r²SCAN+U gives Ba$_{8}$V$_{7}$O$_{22}$ in #12 (at a temperature of 600 K) a cubic forces at classical thermal displacements percent of harmonic of 24, a four phonon percent of heat carrying phonons scattering of 24 and a tunnelling percent of conductivity of 54. r²SCAN predicts that LaGeSbO$_{6}$ in #149 (at a temperature of 300 K) has a cubic forces at classical thermal displacements percent of harmonic of 13, a four phonon percent of heat carrying phonons scattering of 4 and a tunnelling percent of conductivity of 2. r²SCAN+rVV10 gives ordered Ba$_{0.25}$Sr$_{0.5}$Ca$_{0.25}$Te in #10 (at a temperature of 600 K) a cubic forces at classical thermal displacements percent of harmonic of 28, a four phonon percent of heat carrying phonons scattering of 18 and a tunnelling percent of conductivity of 10. r²SCAN+U gives manganese dihydrogen diphosphate (MnH₂P₂O₇) in No. 15 (at 300 K) a cubic forces at classical thermal displacements percent of harmonic of 14, a four phonon percent of heat carrying phonons scattering of 16 and a tunnelling percent of conductivity of 14. r²SCAN+U gives SrFeP$_{2}$O$_{7}$ in #14 (at a temperature of 300 K) a cubic forces at classical thermal displacements percent of harmonic of 13, a four phonon percent of heat carrying phonons scattering of 8 and a tunnelling percent of conductivity of 17. r²SCAN+U predicts that Ni$_{4}$Ta$_{2}$O$_{9}$ in #165 (at a temperature of 300 K) has a cubic forces at classical thermal displacements percent of harmonic of 16, a four phonon percent of heat carrying phonons scattering of 5 and a tunnelling percent of conductivity of 5. r²SCAN gives AuIn$_{3}$O$_{6}$ in #2 (at a temperature of 600 K) a cubic forces at classical thermal displacements percent of harmonic of 21, a four phonon percent of heat carrying phonons scattering of 14 and a tunnelling percent of conductivity of 13. r²SCAN+U predicts that NiGeF$_{6}$ in #148 (at a temperature of 600 K) has a cubic forces at classical thermal displacements percent of harmonic of 23, a four phonon percent of heat carrying phonons scattering of 18 and a tunnelling percent of conductivity of 11. r²SCAN gives Ga3AlO6 in P-1 (at 600 K) a cubic forces at classical thermal displacements percent of harmonic of 19, a four phonon percent of heat carrying phonons scattering of 7 and a tunnelling percent of conductivity of 10. r²SCAN+U gives FeCrV4O12 in C2 (at 300 K) a cubic forces at classical thermal displacements percent of harmonic of 15, a four phonon percent of heat carrying phonons scattering of 14 and a tunnelling percent of conductivity of 12. r²SCAN gives AuCrSe$_{4}$ in #10 (at a temperature of 300 K) a cubic forces at classical thermal displacements percent of harmonic of 17, a four phonon percent of heat carrying phonons scattering of 6 and a tunnelling percent of conductivity of 0.00. r²SCAN gives CuNb2O6 in P-1 (at 300 K) a cubic forces at classical thermal displacements percent of harmonic of 15, a four phonon percent of heat carrying phonons scattering of 7 and a tunnelling percent of conductivity of 4. r²SCAN predicts that BaSi$_{7}$P$_{10}$ in #1 (at a temperature of 300 K) has a cubic forces at classical thermal displacements percent of harmonic of 15, a four phonon percent of heat carrying phonons scattering of 5 and a tunnelling percent of conductivity of 3. r²SCAN gives IrP$_{2}$ in #14 (at a temperature of 600 K) a cubic forces at classical thermal displacements percent of harmonic of 15, a four phonon percent of heat carrying phonons scattering of 3 and a tunnelling percent of conductivity of 1. r²SCAN predicts that Ca3ScRhO6 in R-3c (at 600 K) has a cubic forces at classical thermal displacements percent of harmonic of 20, a four phonon percent of heat carrying phonons scattering of 18 and a tunnelling percent of conductivity of 33. r²SCAN+U gives Ca2CoF6 in P21/c (at 300 K) a cubic forces at classical thermal displacements percent of harmonic of 24, a four phonon percent of heat carrying phonons scattering of 9 and a tunnelling percent of conductivity of 23.